L12 TiAl3 [Pm-3m], +4.5% shear strain between [110] and [001] by HSEsol -> DOS within ~0.2 eV of EF 0.490 states/eV per atom, average vF 5.709 10⁵ m/s, strain energy Es 7.994 meV/atom, shear stress σs 3.992 GPa
Ir2 Mn1 [Cmmm] by r2SCAN meta-GGA -> DOS within ~0.2 eV of EF 0.935 states/eV per atom, spin polarisation near the Fermi level 55.04 %, highest spin moment of any atom 3.458 μB
Fe1 Zn1 Zr2 [P4/mmm] by optB88-vdW -> DOS within ~0.2 eV of EF 0.679 states/eV per atom, average vF 3.194 10⁵ m/s, spin polarisation near the Fermi level 20.67 %, highest spin moment of any atom 0.786 μB
S1 W1 [P-6m2] by r2SCAN meta-GGA -> DOS within ~0.2 eV of EF 0.817 states/eV per atom, average vF 5.788 10⁵ m/s
Au1 Bi1 O1 Te1 [Cmme], under 4.5 GPa pressure by DFT (PBEsol) -> DOS within ~0.2 eV of EF 0.025 states/eV per atom
Ge2 Lu1 Ta2 [I4/mmm] by WC -> DOS within ~0.2 eV of EF 0.286 states/eV per atom
Ta2WTi3 [Amm2], on the lattice of Ta2WMo3 by LAK -> DOS within ~0.2 eV of EF 1.254 states/eV per atom
C1 Ta1 Zr1 [P31m] by r2SCAN meta-GGA -> DOS within ~0.2 eV of EF 0.634 states/eV per atom
fcc Cu by HISS -> DOS within ~0.2 eV of EF 0.209 states/eV per atom, average vF 15.56 10⁵ m/s
Ag1 In1 Ti2 [P4/mmm] by r2SCAN meta-GGA -> DOS within ~0.2 eV of EF 0.602 states/eV per atom, average vF 4.197 10⁵ m/s, spin polarisation near the Fermi level 25.13 %, highest spin moment of any atom 0.885 μB
Ca1 Ru1 Si2 [P4/mmm] by r2SCAN meta-GGA -> DOS within ~0.2 eV of EF 0.624 states/eV per atom, average vF 3.054 10⁵ m/s, ħω_p (directional average) 3.643 eV, intraband plasma energy for polarisation parallel to the basal plane 3.654 eV, c-axis Drude plasma frequency 3.623 eV, directionally averaged resistivity–mean free path product 15.55 10⁻¹⁶ Ω m²
rock-salt InSe, +3% [001] uniaxial strain by HSE06 hybrid DFT -> DOS within ~0.2 eV of EF 0.372 states/eV per atom, average vF 10.33 10⁵ m/s, strain energy Es 2.423 meV/atom, applied uniaxial stress (σ > 0 for tension) 0.940 GPa
Cu1 Fe2 Pd3 [P4/mmm] by r2SCAN+rVV10 -> DOS within ~0.2 eV of EF 0.627 states/eV per atom, spin polarisation near the Fermi level -60.00 %, highest spin moment of any atom 3.308 μB
Ge2 Mo1 Si2 Ta1 [C2/m] by r2SCAN meta-GGA -> DOS within ~0.2 eV of EF 0.265 states/eV per atom, ħω_p (directional average) 4.119 eV, directionally averaged resistivity–mean free path product 18.09 10⁻¹⁶ Ω m²
Mn1 Te4 Ti1 [P-3m1], shear strain of +1.5% between the [11-20] and [0001] directions by DFT-LDA -> DOS within ~0.2 eV of EF 0.605 states/eV per atom, spin polarisation near the Fermi level -9.73 %, highest spin moment of any atom 3.229 μB, strain energy Es 0.324 meV/atom, shear stress σs 0.291 GPa
C1 Mo2 Zr1 [Cmmm], constrained to the ZrTa2C lattice by r2SCAN+SOC -> DOS within ~0.2 eV of EF 0.862 states/eV per atom, average vF 3.048 10⁵ m/s
full-Heusler CrCo2Al, +2% biaxial strain parallel to (001) by PBEsol+SOC -> DOS within ~0.2 eV of EF 1.041 states/eV per atom, highest spin moment of any atom 1.553 μB, largest orbital moment magnitude on any atom 0.018 μB
Mg1 Pd2 Ti1 [Fm-3m] by BEEF-vdW -> DOS within ~0.2 eV of EF 0.927 states/eV per atom, average vF 3.532 10⁵ m/s, Voigt–Reuss–Hill shear modulus 37.45 GPa, Young's modulus E in the Hill approximation 101.5 GPa, elastic stiffness constant C11 145.3 GPa, elastic stiffness constant C12 103.3 GPa
C1 Ge3 Pb4 [P-4m2], -3% biaxial strain parallel to (001) by vdW-DF3-opt2 -> DOS within ~0.2 eV of EF 0.228 states/eV per atom, strain energy Es 9.094 meV/atom, average in-plane stress (σxx + σyy)/2 (tensile > 0) -1.828 GPa
Ni2 Sc1 Zr1 [Fm-3m], constrained to the ScZrRu2 lattice by DFT-LDA -> DOS within ~0.2 eV of EF 0.896 states/eV per atom, average vF 3.747 10⁵ m/s, highest spin moment of any atom 0.000 μB
La1 Nb2 Ru3 [P4/mmm], ε_biax = +2.4% in the (100) plane, all other strains zero by DFT (PBEsol) -> DOS within ~0.2 eV of EF 0.701 states/eV per atom, strain energy Es 23.93 meV/atom, average in-plane stress (σxx + σyy)/2 (tensile > 0) 8.595 GPa
C1 Ge1 [P-6m2] by DFT (PBEsol) -> DOS within ~0.2 eV of EF 0.373 states/eV per atom, average vF 9.957 10⁵ m/s, ΔE relative to R3m 1148 meV/atom
YZn2Ge [P4/mmm], +0.8% biaxial strain in the (001) plane by DFT-LDA -> DOS within ~0.2 eV of EF 0.275 states/eV per atom, average vF 9.090 10⁵ m/s, strain energy Es 1.696 meV/atom, average in-plane stress (σxx + σyy)/2 (tensile > 0) 1.865 GPa
Ga1 Ti1 Zr4 [P4/mmm] by r2SCAN meta-GGA -> DOS within ~0.2 eV of EF 1.055 states/eV per atom, ħω_p (directional average) 3.922 eV, intraband plasma energy for polarisation parallel to the basal plane 4.353 eV, c-axis Drude plasma frequency 2.873 eV, directionally averaged resistivity–mean free path product 11.85 10⁻¹⁶ Ω m², in-plane ρ0 × λ (⊥ c) 9.306 10⁻¹⁶ Ω m²